* RbKBi2O6 (space group R-3, #148), neutral oxygen vacancy (V_O): r²SCAN change in net spin moment caused by a single vacancy 0.00 Bohr magnetons
* Sr2InTaO6 (space group P21/c, #14), neutral oxygen vacancy (V_O): r²SCAN change in net spin moment caused by a single vacancy 0.00 Bohr magnetons
* KSrBi2O6 (space group Pmc21), neutral O vacancy: PBEsol change in net spin moment caused by a single vacancy 0.00 Bohr magnetons
* LiSi2N3 (space group Cmc21), neutral Si vacancy: r²SCAN change in net spin moment caused by a single vacancy 0.00 Bohr magnetons